Calculated properties

| formula | space group | method | formation energy [eV/atom] | measured |
|---|---|---|---|---|
| monoclinic Tl4K3I8 | C2/m | r²SCAN+rVV10 | -1.0 | - |
| La2AgGa4Al3 | P-4m2 | r²SCAN | -0.5 | - |
| trigonal Mo2PmRbO8 | P-3m1 | r²SCAN | -2.6 | - |
| monoclinic Gd2Te4O11 | C2/c | r²SCAN | -2.0 | - |
| monoclinic RbHS2O7 | P2_1/c | r²SCAN | -1.5 | - |
| Ca2RhC2 | P-3m1 | r²SCAN | -0.4 | - |
| monoclinic HfSc2Cs2S6 | C2/m | r²SCAN+rVV10 | -2.0 | - |
| Li4CrW2SbO12 | P1 | r²SCAN+U | -2.2 | - |
| tetragonal AlIn3Rh4 | P4/mmm | r²SCAN | -0.7 | - |
| Ca2NiIr3Ga4 | P-4m2 | r²SCAN | -0.6 | - |
| rhombohedral Ta3In2Te6 | R32 | r²SCAN+rVV10 | -0.3 | - |
| trigonal Ra2PoBr2 | P-3m1 | r²SCAN+rVV10 | -2.2 | - |
| C13H10BrNO2 | P-1 | r²SCAN+rVV10 | -0.1 | - |
| orthorhombic Pt5BaGe3 | Cmcm | r²SCAN | -0.7 | - |
| monoclinic Fe3VP4O16 | Pm | r²SCAN+U | -2.3 | - |
| monoclinic AlZn7Ag4 | Cm | r²SCAN | 0.0 | - |
| trigonal Tc2AcO8I | P-3m1 | r²SCAN | -1.9 | - |
| NbNi4Al5 | P4/mmm | r²SCAN | -0.6 | - |
| orthorhombic YbTlI3 | Cmcm | r²SCAN+rVV10 | -1.3 | - |
| monoclinic C4H10Cl2CuN2O4 | C2/c | r²SCAN+rVV10 | -0.7 | - |
| MgMn2O4 | I41/amd | r²SCAN+U | -2.3 | - |
| monoclinic Al5GaMn4 | C2/m | r²SCAN | -0.2 | - |
| monoclinic C15H14FNO2 | C2 | r²SCAN+rVV10 | -0.2 | - |
| Sc2TaRh3 | Cmmm | r²SCAN | -0.8 | - |
| hexagonal Sr3Ba4 | P6/mmm | r²SCAN | 0.0 | - |
| C10H12N2O4S | P-1 | r²SCAN+rVV10 | -0.3 | - |
| CaCO3 | Ama2 | r²SCAN | -2.4 | CaCO3 (marble (calcite), R-3c): formation enthalpy = -1207 kJ/mol, or -2.502 eV/atom (298 K) |
| cubic ZnCuPtZr | F-43m | r²SCAN | -0.6 | - |
| monoclinic CuSrLiO2 | P2/c | r²SCAN | -1.9 | - |
| orthorhombic MnNa2I2Br2 | Cmmm | r²SCAN+U+rVV10 | -1.4 | - |
| CaInPuCl6 | P-31c | r²SCAN+rVV10 | -2.2 | - |
| defect stannite zinc thiogallate | - | r²SCAN | -0.9 | - |